DFT results

r²SCAN+rVV10 with HSE06 band edges run on Fd-3m Ge(110)/Fm-3m Li3Sb(110) finished: valence band step from Li3Sb to Ge = 0.548 eV, conduction band step from Li3Sb to Ge = 0.190 eV